Computed values

## am-InGaZnO4, O atom (bonded to 1 In, 1 Ga and 2 Zn; 3.40 Å from the defect) at interstitial H (charge +1; as a hydroxyl; nearest metals Zn at 2.3 Å, Zn at 2.3 Å, Zn at 2.6 Å, Zn at 2.6 Å and In at 2.8 Å)
r²SCAN results
remark: such values missed their lab check; a learned potential made the glass
nuclear quadrupole coupling constant C_Q of ¹⁷O: 1.90 MHz
η (EFG): 0.56